First-principles data

## LaIr3Al2 in P6/mmm
r²SCAN results
magnitude of e²qQ/h at the Ir site: 383 MHz
highest Ir NQR frequency: 217 MHz

## BaAu4In3 in P4/mmm
r²SCAN results
magnitude of e²qQ/h at the Au site: 63.0 MHz
highest Au NQR frequency: 34.7 MHz

## LaAuO2 in Immm
r²SCAN results
magnitude of e²qQ/h at the Au site: 555 MHz
highest Au NQR frequency: 291 MHz

## VIrPtZn in P4mm
r²SCAN results
magnitude of e²qQ/h at the Ir site: 358 MHz
highest Ir NQR frequency: 179 MHz
electric field gradient (EFG) Vzz at platinum nuclei: 12.4 ×10²¹ V/m²
quadrupole asymmetry parameter for platinum: 0.00

## BaAuTe2 in I-42d
r2SCAN+rVV10 results
magnitude of e²qQ/h at the Au site: 186 MHz
highest Au NQR frequency: 93.1 MHz

## HfRhPdAu in Pmmm
r²SCAN results
magnitude of e²qQ/h at the Au site: 127 MHz
highest Au NQR frequency: 72.5 MHz

## CsBiHgCl6 in P312
r2SCAN+rVV10 results
magnitude of e²qQ/h at the Bi site: 0.625 MHz
highest Bi NQR frequency: 0.104 MHz
electric field gradient (EFG) Vzz at mercury nuclei: -0.63 ×10²¹ V/m²
quadrupole asymmetry parameter for mercury: 0.00
magnitude of e²qQ/h at the Hg site: 5.92 MHz
highest Hg NQR frequency: 2.96 MHz

## SrIr4In8 in I4/mmm
r²SCAN results
magnitude of e²qQ/h at the Ir site: 215 MHz
highest Ir NQR frequency: 108 MHz

## NiIr2InB in P4/mmm
r²SCAN results
magnitude of e²qQ/h at the Ir site: 403 MHz
highest Ir NQR frequency: 204 MHz

## AuHg3Br in R-3m
r2SCAN+rVV10 results
magnitude of e²qQ/h at the Hg site: 372 MHz
highest Hg NQR frequency: 188 MHz

## SrAuVTe3 in P21/m
r2SCAN+rVV10 results
magnitude of e²qQ/h at the Au site: 118 MHz
highest Au NQR frequency: 62.8 MHz

## ZrAuSn2 in P4/mmm
r²SCAN results
magnitude of e²qQ/h at the Au site: 183 MHz
highest Au NQR frequency: 91.5 MHz